Simulation summary

| Compound | System | Method | Remark | Result |
|---|---|---|---|---|
| Ti(C6H6)2/SiH3CH3 thermal ALD process for TiSi on Si-terminated TiSi(210) (b < c < a setting) | doses: 10 Pa for 2 s then 100 Pa for 10 s, with 5 s purges | a mean-field microkinetic model on rev-vdW-DF2 (worse than guessing on published processes) | this model missed its lab check; the model has no sink for the precursor's carbon, so any that stays limits growth; no growth of TiSi, with solid C favoured; that may be false, as this functional puts deposition too far uphill; not yet steady | net number of Si atoms deposited per unit area per cycle at 400 °C 0.00 atoms/nm²; net number of Ti atoms deposited per unit area per cycle at 400 °C 0.00 atoms/nm² |
| thermal ALD of WSi2 on Si-terminated tetragonal WSi2(112) from WOCl4, then SiH4 | doses: 10 Pa for 2 s then 100 Pa for 10 s, with 5 s purges | a mean-field microkinetic model on RPBE//rev-vdW-DF2 (worse than guessing on published processes) | this model missed its lab check; some by-products' volatility is assumed; saturation is unsure, as dense layers rebuild the surface; no growth of WSi2, with solid SiO2 favoured; that may be false, as this functional puts deposition too far uphill | net number of Si atoms deposited per unit area per cycle at 300 °C -0.032 atoms/nm²; net number of W atoms deposited per unit area per cycle at 300 °C 0.024 atoms/nm² |